First-principles data

Task: estimate the DFT-PBE result for NbW(010) (space group Cmme) (6.9 Å film).
Answer: workfunction 4.67 eV

Q: What does DFT-r2SCAN give for the (100) surface of ReGe2 (space group C2/m) (8.0 Å film)?
A: The workfunction is 4.75 eV.